Calculated properties

trirutile-type MgBi2O6
functional: N12
volume: 13 Å³ per atom

AgYGaSn in Pmmm, No. 47
functional: DFT-r2SCAN
volume: 21 Å³ per atom

LiHfCu4 in F-43m, No. 216
functional: BLYP
volume: 14 Å³ per atom

Sn3Si5 in P-43m, No. 215
functional: MS1
volume: 25 Å³ per atom